First-principles data

crystal & case & functional & remark & O 1s XPS binding energy shift (initial-state approximation) referenced to the mean of all O sites in the defect-free film [eV] & change in the atom's initial-state O 1s binding energy on introducing the defect [eV] \\
\hline
a-InGaZnO$_{4}$ model prepared by cooling at 3 K/ps & O atom (of a hydroxyl; neighbours Zn at 1.95 Å (which has 4 O), In at 2.17 Å (4 O); H at 0.984 Å; 0.98 Å from the defect) at interstitial H (charge -1; as a hydroxyl; nearest metals Ga at 2.5 Å, Zn at 2.5 Å, In at 2.6 Å, In at 2.6 Å and Zn at 3.3 Å) & DFT (r2SCAN) & not checked against measurements; a learned potential made the glass; it may ionize in a larger cell; metals trap two of the electrons, and in HSE06 such forms are almost never as stable as charge +1; without the cell's charged background, about 0.2 eV higher per unit of positive charge; with the core hole its sign may differ & -0.33 & -0.19 \\